Compound	Case	Theory	Result
homogeneous gas reaction in which NbI5 and Zn(C2H5)2 swap ligands to yield Nb(C2H5)I4 and Zn(C2H5)I	-	ωB97X-D3(BJ)	internuclear separation of the reacting Nb–I bond in the first reactant 2.60 Å; BO_Mayer(Nb–I) of the reacting bond in reactant 1 1.27; Hirshfeld charge q_Nb in reactant 1 0.46 e; R_Zn–C (reacting bond in reactant 2) 1.96 Å; Mayer bond order of the reacting Zn-C bond in the second reactant 0.97; Hirshfeld atomic charge q(Zn) in the second reactant 0.48 e
gaseous NbI4⁺	singlet, cation of: niobium tetraiodide	ωB97X-D3(BJ)	distance from the niobium centre to a ligand iodine atom 2.514 Å; smallest angle subtended at niobium by two bonded iodine atoms 109 deg; max. bond angle I-Nb-I 110 deg